First-principles data

| Compound | Symmetry | Theory | Mean atomic volume [Å^3/atom] |
|---|---|---|---|
| Fr₂K₃I₂Br₃ | C2/m | r2SCAN | 46.5 |